DFT results

C10H6S2 (No. 2), at 1.5 GPa | SCC-DFTB+LJ (tight binding) (remark: doubtful) | directional harmonic mean hole mass ⟨1/mh*⟩⁻¹ 7.958 m0
BaIn2SnO6 (R-3), on the lattice of SrIn2SnO6 | hybrid DFT (HSE06) (remark: doubtful) | directional harmonic mean hole mass ⟨1/mh*⟩⁻¹ 1.907 m0
Sb2SeS2, ultrathin sheet, +1.5% biaxial strain in its plane | DFT (r2SCAN) | directional harmonic mean hole mass ⟨1/mh*⟩⁻¹ 0.808 m0 | E(ε) − E(0) 1.888 meV atom⁻¹ | average in-plane stress σ2D (+ tensile, − compressive) 0.493 N/m
C4H9N (No. 14) | r2SCAN+rVV10 | directional harmonic mean hole mass ⟨1/mh*⟩⁻¹ 2.970 m0
C7H6BrN3O4S2 (No. 1) | r2SCAN+D3(BJ) (remark: doubtful) | directional harmonic mean hole mass ⟨1/mh*⟩⁻¹ 4.649 m0
ZnHgS2 (No. 160) | DFT (r2SCAN) | directional harmonic mean hole mass ⟨1/mh*⟩⁻¹ 0.261 m0
C14H18Br2At2N2 (No. 2) | v2-sregTM (remark: doubtful) | directional harmonic mean hole mass ⟨1/mh*⟩⁻¹ 3.833 m0
ScZrNO2 (I212121) | DFT-PBEsol | directional harmonic mean hole mass ⟨1/mh*⟩⁻¹ 0.991 m0
Ga3N2P (No. 155), on the lattice of Ga3N2As | r2SCAN+rVV10 | directional harmonic mean hole mass ⟨1/mh*⟩⁻¹ 1.853 m0
C9H8BrNO2 (No. 2), at 8 GPa | rVV10 | directional harmonic mean hole mass ⟨1/mh*⟩⁻¹ 0.715 m0
Ga4Se3S (P63mc), +1.2% uniaxial strain along [1-100] | EV93 | directional harmonic mean hole mass ⟨1/mh*⟩⁻¹ 0.412 m0
Ca4SbBr5 (C2/m), +3% uniaxial strain along [010], other dimensions held | HISS (remark: doubtful) | directional harmonic mean hole mass ⟨1/mh*⟩⁻¹ 0.636 m0
BaAgBiTe3 (P21/m) | DFT (r2SCAN) (remark: doubtful) | directional harmonic mean hole mass ⟨1/mh*⟩⁻¹ 0.674 m0
InAl4AsSb4 (Imm2) | DFT (r2SCAN) | directional harmonic mean hole mass ⟨1/mh*⟩⁻¹ 0.200 m0
C2H18CdN2O12S2 (No. 2), at 0.5 GPa | DFT (LDA) | directional harmonic mean hole mass ⟨1/mh*⟩⁻¹ 3.839 m0
InGa6P7 (R3m) | DFT (r2SCAN) | directional harmonic mean hole mass ⟨1/mh*⟩⁻¹ 0.337 m0